Computed values

| crystal | symmetry | method | highest spin magnetic moment among all atomic sites [μB] |
|---|---|---|---|
| Cu1 Mg2 O4 Zn1 | Pm | HSEsol | 0.652 |